r2SCAN meta-GGA predicts that TiSb2 (titanium diantimonide) (C2/m, #12) has a colour CIELAB (L*) of 76, a colour CIELAB (a*) of 0.00, a colour CIELAB (b*) of 0.00 and a colour CIELAB (C*) of 0.00.

r2SCAN meta-GGA gives Zr2NiZn6 (P-3m1) a formation energy of -0.28 eV/atom.

r2SCAN meta-GGA gives CaZrO3 (P4mm) an elastic constant (C11) of 244 GPa, an elastic constant (C12) of 67.7 GPa, an elastic constant (C13) of 94.9 GPa, an elastic constant (C33) of 131 GPa, an elastic constant (C44) of 2.9 GPa and an elastic constant (C66) of 75.7 GPa.

r2SCAN meta-GGA predicts that MnPd12Au5 (C2/m, #12) has a states at Fermi level with spin-orbit coupling of 0.94 per eV per atom.

r2SCAN meta-GGA predicts that CrAl4 (I4/m, #87) has a quadrupole coupling size (Al) of 4.41 MHz and a highest NQR line (Al) of 1.21 MHz.

r2SCAN meta-GGA predicts that Sr2Ga7Sn (P-4m2, #115) has an elastic constant (C11) of 66.7 GPa, an elastic constant (C12) of 62.2 GPa, an elastic constant (C13) of 31.1 GPa, an elastic constant (C33) of 110 GPa, an elastic constant (C44) of 41.8 GPa and an elastic constant (C66) of 25.3 GPa.

r²SCAN+rVV10 shifted to the HSE06 gap predicts that GaNb4Te6Se2 (Imm2, #44) has a refractive index at long wavelengths of 3.92, an electronic permittivity of 15.4, a refractive index at 589 nm of 3.36, a birefringence at long wavelengths of 0.235, a birefringence at 589 nm of 0.283 and an onset of direct absorption at 1 per μm of 0.72 eV.

r2SCAN meta-GGA gives Ti5TaNb2 (Cm) an absorption of a small sphere in water (400 to 700 nm) of 13 μm²/μm³ and an absorption of a small sphere in water (700 to 1350 nm) of 4.7 μm²/μm³.

r2SCAN meta-GGA gives Ta3V2W3 (Immm, #71) a mean Bader basin volume (Ta) of 15.4 Å³, a mean Bader basin volume (V) of 12.0 Å³ and a mean Bader basin volume (W) of 19.4 Å³.

r2SCAN meta-GGA gives In9Sn2Bi (P4/mmm, #123) an elastic constant (C11) of 41.2 GPa, an elastic constant (C12) of 43.4 GPa, an elastic constant (C13) of 43.7 GPa, an elastic constant (C33) of 37.4 GPa, an elastic constant (C44) of 7.8 GPa and an elastic constant (C66) of 8.4 GPa.

r2SCAN meta-GGA predicts that Eu(SO4)(OH) (P21/c, #14) has a net magnetic moment of 0.75 μB/atom.

r²SCAN+U gives CdV2(P2O7)2 (P-1, #2) a hole mass (at 17° from [1−1−1]) of 3.9 m_e, a hole mass (at 24° from the normal to the ac plane) of 5.9 m_e and a hole mass (at 25° from a) of 8.7 m_e.

r2SCAN meta-GGA predicts that La2Pd3AgAl4 (P-4m2) has a permittivity at 633 nm (ε1) of -9.2 and a permittivity at 633 nm (ε2) of 12.

r2SCAN meta-GGA predicts that Sr2IrGa2 (C2/m, #12) has a states at Fermi level with spin-orbit coupling of 0.56 per eV per atom.

r2SCAN meta-GGA gives WPd6Pt (Amm2, #38) a formation energy of -0.06 eV/atom.

r2SCAN meta-GGA predicts that Cr5P4 (I4/m) (remark: metallic, and in good metals electrons carry most of the heat) has a bulk over shear modulus of 0.94, a longitudinal sound speed of 5.69 km/s, a transverse sound speed of 3.78 km/s, a mean sound speed of 4.13 km/s, a Debye temperature of 504 K and a minimum lattice thermal conductivity of 1.2 W/(m K).